DFT results

wurtzite ZnO (P63mc), vacancy of Zn next to interstitial H, charge 0, spin 1/2, about C1 symmetry, nucleus: Zn with 4 O at 1.94 to 2.00 Å, 2.0 Å from the atom with the most spin, the higher in isotropic coupling's size of 2 such by DD-PBE0 on HSE06 geometries → quadrupole coupling eQVzz/h of ⁶⁷Zn 17.3 MHz, net spin on the atom (in its Voronoi cell) 0.007 electrons
InGaZnO₄ (IGZO) (P2/m, monoclinic), Li on the Zn site complexed with an O vacancy, Ga and Zn ordered in rows, charge 0, spin 1/2, on the O site with 3 In and 1 Zn at a mean 2.12 Å, about Cs symmetry, nucleus: Zn with 4 O at 1.97 to 2.03 Å, 4.85 Å from the atom with the most spin by HSE06 (remark: this charge is never the stable one) → quadrupole coupling eQVzz/h of ⁶⁷Zn 6.25 MHz, field-gradient asymmetry η 0.31, net spin on the atom (in its Voronoi cell) 0.005 electrons, net s spin on the atom (in its PAW sphere) 0.002 electrons, net p spin on the atom (in its PAW sphere) 0.001 electrons, net d spin on the atom (in its PAW sphere) 0.001 electrons
Si2N2O (Cmc21), Zn on Si's site, charge +1, spin 3/2, about C1 symmetry, nucleus: Zn with 1 O at 1.81 Å and 3 N at 1.92 to 1.97 Å, part of the defect, 1.97 Å from the atom with the most spin by HSE06 (remark: not fully relaxed) → quadrupole coupling eQVzz/h of ⁶⁷Zn -20.0 MHz, field-gradient asymmetry η 0.50, net spin on the atom (in its Voronoi cell) 0.043 electrons, net s spin on the atom (in its PAW sphere) -0.014 electrons, net p spin on the atom (in its PAW sphere) -0.022 electrons, net d spin on the atom (in its PAW sphere) 0.076 electrons
diamond cubic silicon, Zn on a lattice site complexed with Zn on a lattice site, charge +1, spin 1/2, about C2h symmetry, nucleus: Zn with 3 Si at 2.37 to 2.41 Å and 1 Zn at 2.77 Å, part of the defect, 2.37 Å from the atom with the most spin, mean of 2 alike by HSE06 (remark: probably depends on the cell's size; sensitive to the k-mesh) → quadrupole coupling eQVzz/h of ⁶⁷Zn 48.8 MHz, field-gradient asymmetry η 0.33, net spin on the atom (in its Voronoi cell) 0.056 electrons, net s spin on the atom (in its PAW sphere) -0.003 electrons, net p spin on the atom (in its PAW sphere) 0.033 electrons, net d spin on the atom (in its PAW sphere) 0.005 electrons
β-silicon nitride, Zn on the Si site, charge 0, spin 1, about Cs symmetry, nucleus: Zn with 4 N at 1.89 to 1.99 Å, part of the defect, 1.95 Å from the atom with the most spin by PBEsol on HSE06 geometries (remark: the sign means little, as η is near 1) → quadrupole coupling eQVzz/h of ⁶⁷Zn 11.8 MHz
bixbyite indium oxide (Ia3̄, cubic), Zn on the In site, charge 0, spin 1/2, on the In site with 6 O at a mean 2.19 Å, about C2 symmetry, nucleus: Zn with 6 O at 2.10 to 2.20 Å, part of the defect, 2.1 Å from the atom with the most spin by HSE06 (remark: a lower, rearranged state exists) → quadrupole coupling eQVzz/h of ⁶⁷Zn -6.13 MHz, field-gradient asymmetry η 0.62, net spin on the atom (in its Voronoi cell) 0.005 electrons, net s spin on the atom (in its PAW sphere) -0.011 electrons, net p spin on the atom (in its PAW sphere) -0.008 electrons, net d spin on the atom (in its PAW sphere) 0.026 electrons